{"formula": "TiCo2NiSi5", "sg": "P3m1", "case": "+1.6% uniaxial strain along [11-20], other dimensions held", "xc": "r²SCAN", "reflectivity at 589 nm [%]": 42.24, "refractive index at 589 nm": 3.853, "extinction coefficient at 589 nm": 1.770, "refractive index at 193 nm": 1.835, "extinction coefficient at 193 nm": 2.814}
{"formula": "AuHg2InS4", "sg": "Cm", "xc": "TASK", "reflectivity at 589 nm [%]": 21.71, "refractive index at 589 nm": 2.659, "extinction coefficient at 589 nm": 0.444, "refractive index at 193 nm": 2.213, "extinction coefficient at 193 nm": 1.034}
{"formula": "tetragonal Mg3Al", "sg": "I4/mmm, No. 139", "xc": "r²SCAN", "reflectivity at 589 nm [%]": 86.07, "refractive index at 589 nm": 1.278, "extinction coefficient at 589 nm": 5.614, "refractive index at 193 nm": 0.132, "extinction coefficient at 193 nm": 1.671}
{"formula": "tetragonal V2Cu5Ni", "sg": "P-4m2, No. 115", "xc": "r²SCAN", "reflectivity at 589 nm [%]": 50.43, "refractive index at 589 nm": 3.622, "extinction coefficient at 589 nm": 2.804, "refractive index at 193 nm": 1.616, "extinction coefficient at 193 nm": 1.173}
{"formula": "antiperovskite Sc3InN", "case": "under uniaxial strain of +1.5% in the [001] direction", "xc": "PBEsol", "reflectivity at 589 nm [%]": 52.75, "refractive index at 589 nm": 4.201, "refractive index at 193 nm": 1.167, "extinction coefficient at 193 nm": 1.980}
{"formula": "orthorhombic TaPt2Pd", "sg": "Pmmn, No. 59", "xc": "PBEsol", "reflectivity at 589 nm [%]": 54.20, "refractive index at 589 nm": 4.538, "extinction coefficient at 589 nm": 2.994, "refractive index at 193 nm": 1.315, "extinction coefficient at 193 nm": 2.257}
{"formula": "Al2B3N3P2", "sg": "I-4m2", "xc": "MS-B86bl", "reflectivity at 589 nm [%]": 18.24, "refractive index at 589 nm": 1.490, "extinction coefficient at 589 nm": 1.044, "refractive index at 193 nm": 2.780, "extinction coefficient at 193 nm": 1.867}
{"formula": "Ruddlesden-Popper Ba2SnO4", "sg": "I4/mmm, No. 139", "case": "under uniaxial strain of -1% in the [110] direction", "xc": "HSE06+BSE", "reflectivity at 589 nm [%]": 13.06, "refractive index at 589 nm": 2.132}
{"formula": "TiRuIr2Si5", "sg": "P3m1", "case": "on the lattice of TiRuNi2Si5", "xc": "PBEsol", "reflectivity at 589 nm [%]": 46.96, "refractive index at 589 nm": 2.458, "extinction coefficient at 589 nm": 2.565, "refractive index at 193 nm": 2.442, "extinction coefficient at 193 nm": 2.170}
{"formula": "LiIrSn2", "sg": "Cmcm", "xc": "PBEsol", "reflectivity at 589 nm [%]": 49.24, "refractive index at 589 nm": 2.507, "extinction coefficient at 589 nm": 2.731, "refractive index at 193 nm": 1.491, "extinction coefficient at 193 nm": 2.199}
{"formula": "orthorhombic Ni2AuSn", "sg": "Amm2, No. 38", "xc": "r²SCAN", "reflectivity at 589 nm [%]": 50.12, "refractive index at 589 nm": 2.430, "extinction coefficient at 589 nm": 2.779, "refractive index at 193 nm": 1.557, "extinction coefficient at 193 nm": 2.077}
{"formula": "rhombohedral Ag2WBr6", "sg": "R-3, No. 148", "case": "+0.75% biaxial strain parallel to (0001)", "xc": "r²SCAN-L", "reflectivity at 589 nm [%]": 15.37, "refractive index at 589 nm": 2.030, "extinction coefficient at 589 nm": 0.643, "refractive index at 193 nm": 2.244, "extinction coefficient at 193 nm": 0.973}
{"formula": "cubic Zr4B3C", "sg": "Pm-3m, No. 221", "xc": "r²SCAN-L", "reflectivity at 589 nm [%]": 47.24, "refractive index at 589 nm": 2.134, "extinction coefficient at 589 nm": 2.521, "refractive index at 193 nm": 1.643, "extinction coefficient at 193 nm": 1.747}
{"formula": "trigonal Sc3As2Se", "sg": "P-3m1, No. 164", "case": "under uniaxial strain of +1.5% in the [11-20] direction", "xc": "r²SCAN", "reflectivity at 589 nm [%]": 32.85, "refractive index at 589 nm": 3.107, "extinction coefficient at 589 nm": 1.282, "refractive index at 193 nm": 1.864, "extinction coefficient at 193 nm": 1.840}
{"formula": "monoclinic Ta2O5", "sg": "C2/m, No. 12", "case": "under 3 GPa pressure", "experiment": "Ta2O5 (phase not stated) at ambient pressure: refractive index = 2.28 (at 400 nm)", "xc": "HSE06+BSE", "reflectivity at 589 nm [%]": 16.31, "refractive index at 589 nm": 2.355}
{"formula": "orthorhombic RuP", "sg": "Pnma, No. 62", "case": "under 4 GPa pressure", "xc": "PBEsol", "reflectivity at 589 nm [%]": 45.52, "refractive index at 589 nm": 3.840, "extinction coefficient at 589 nm": 2.183, "refractive index at 193 nm": 2.457, "extinction coefficient at 193 nm": 2.673}